r2SCAN on r2SCAN+rVV10 geometries predicts that a C atom (in C2H4O; bonded to H, O and C, and to C of the surface) of reacted MeCHO (turned into C3H7O (with CH3 from the slab, on Si)) on α-cristobalite SiO2(101) with OSiMe3 and OH coverages of 2.4 and 2.4 nm⁻² (surface concentration Γ = 0.61 nm⁻²) (remark: one of several forms of this termination; other products may be lower) has an initial-state Bader charge of C (no core hole) of 0.48 e, a net Bader charge of the core-ionized carbon atom, core-hole charge included of -0.56 e and a ΔN_Bader of the adsorbate (core-hole state minus ground state, overestimates charge transfer) of 0.64.